{"compound": "Ca₂LaNbO₆", "space_group": "No. 12", "method": "HISS", "computed lowest direct bandgap [eV]": 5.446}
{"compound": "Sr6GeO8", "space_group": "Fm-3m", "method": "r²SCAN+rVV10", "computed lowest direct bandgap [eV]": 2.128}
{"compound": "Li6YLuAs4", "space_group": "C2/m", "system": "+3% biaxial strain in the (100) plane", "method": "HSE06", "computed lowest direct bandgap [eV]": 0.665, "E_strained − E_unstrained [meV/atom]": 13.80, "average of the two in-plane principal stresses (tension taken as positive) [GPa]": 4.085}
{"compound": "La₂NbAsO₈", "space_group": "No. 119", "system": "+2% biaxial strain in the (100) plane, other dimensions held", "method": "evGW@r²SCAN", "computed lowest direct bandgap [eV]": 7.777}
{"compound": "LiNbIrGa", "space_group": "No. 216", "method": "vdW-DF3-opt1", "computed lowest direct bandgap [eV]": 1.126}
{"compound": "Au2TiSe3", "space_group": "Imm2", "method": "HSE06", "computed lowest direct bandgap [eV]": 1.167}
{"compound": "Li2Ga2SSe3", "space_group": "C2", "method": "HSE06", "computed lowest direct bandgap [eV]": 3.403, "direction-averaged hole mass mh (harmonic mean) [m_0]": 0.509}
{"compound": "C₂HgN₂Te₂", "space_group": "No. 14", "method": "HSE06+D3", "computed lowest direct bandgap [eV]": 2.713}